## BaB₂SiSe₆ [P1]
PBEsol results
bulk modulus K: 41 GPa

## WPt4Al3 [P4/mmm]
PET-OMat-S (machine-learned potential) results
remark: without LO-TO splitting
maximum zone-center phonon frequency (no LO-TO splitting): 325 cm-1